HSE run on Li1 Ni1 Pb1 Sc1 (F-43m) finished: calculated smallest direct gap = 1.102 eV, hole mass (harmonic mean over directions) = 0.266 m_e
HSE run on Ru3 Sc2 Sn1 (Cmmm) finished: lowest optical phonon at the zone centre (negative if imaginary) = 122.5 cm⁻¹
r²SCAN run on Ca1 Cl3 Li1 (R3c) finished: lattice constant a = 6.669 Å, lattice constant c = 18.19 Å, density = 2.180 g/cm³, mean distance to the nearest neighbour = 2.535 Å, mean distance from Cl to its 4 nearest neighbours = 2.683 Å
MS2 run on Al6 Co4 Mo1 W1 (I4/mmm) finished: density of states within about 0.4 eV of the Fermi level = 0.484 states/eV per atom, spin polarisation near the Fermi level = 20.79 %, largest spin moment on one atom = 0.606 μB
RPA@PBEsol run on Fe1 Mn2 Zn1 (P4/mmm) (remark: doubtful: it includes the strain energy of another functional's geometry) finished: formation energy = 0.10 eV per atom
DFT-LDA run on Pt3Pd3Ag3CdIn2 (Cmm2) (remark: doubtful: it includes the strain energy of another functional's geometry) finished: formation energy = -0.27 eV per atom
PBEsol+D3(BJ) run on Sb1 Se3 Sn1 (R-3) finished: volume = 25.7 Å³ per atom
GGA-PBEsol run on As1 B5 N2 P2 (I-4m2), -3% uniaxial strain along [001], other dimensions held finished: energy relative to the unstrained cell = 12.03 meV/atom, uniaxial stress, positive in tension = -13.37 GPa
r²SCAN run on ScBiS3 (R3c), -1.6% uniaxial strain along [1-100] finished: energy relative to the unstrained cell = 1.275 meV/atom, uniaxial stress, positive in tension = -1.069 GPa
EAM (force field) run on Ag1 Pd1 Zr4 (Cmmm) (remark: doubtful: it relaxed to a cell whose proportions differ from the given one's by over 8%) finished: lowest optical phonon at the zone centre (negative if imaginary) = 43.29 cm⁻¹
r²SCAN run on Fe1 Ti3 (Immm) (remark: without LO-TO splitting) finished: highest zone-center phonon = 288 cm⁻¹
GGA-PBEsol run on Al3 Ni1 Ti2 (R-3m), on the lattice of Ti2PdAl3 finished: density of states within about 0.2 eV of the Fermi level = 1.130 states/eV per atom
MACE-MPA-0+D3(BJ) (machine-learned potential) run on Pt1 S4 Se2 Zr2 (P3m1) (remark: without LO-TO splitting) finished: highest zone-center phonon = 321 cm⁻¹
HSE run on Al1 As1 Ga1 P1 (R3m), -1% uniaxial strain along [0001] finished: volume = 21.5 Å³ per atom
GGA-PBEsol run on HfCuZn (P-6m2) finished: formation energy = -0.19 eV per atom
GGA-PBEsol run on Al1 Co2 Ge2 (P-3m1) finished: lowest optical phonon at the zone centre (negative if imaginary) = 151.6 cm⁻¹, resistivity from phonons at 300 K (in the basal plane) = 10.52 μΩ cm, resistivity from phonons at 300 K (along c) = 15.20 μΩ cm, electron-phonon coupling constant λ = 0.177, electrons' mean free path at 300 K = 14.45 nm